When Ta2Nb4C3P3 (space group C2/c) is calculated with r2SCAN, the heat of formation is -0.88 eV/atom. We ran r2SCAN on La4N2S (space group C2/m) and found that its heat of formation is -1.51 eV/atom. When La3AuAl3Sn2 (space group P-62m) is calculated with r2SCAN, the heat of formation is -0.70 eV/atom. When Pu2Ir3Al (space group R-3m) is calculated with r2SCAN, the heat of formation is -0.86 eV/atom. We ran r2SCAN on Ni3Pt2 (space group I4/mmm) and found that its heat of formation is -0.02 eV/atom. We ran r2SCAN on ordered Zr0.5Ti0.5Ni (space group Amm2) and found that its heat of formation is -0.39 eV/atom. We ran r²SCAN+rVV10 on AlAsS4 (space group I-4) and found that its heat of formation is -0.52 eV/atom. We ran r2SCAN on La4NiAl12 (space group Im-3m) and found that its heat of formation is -0.41 eV/atom.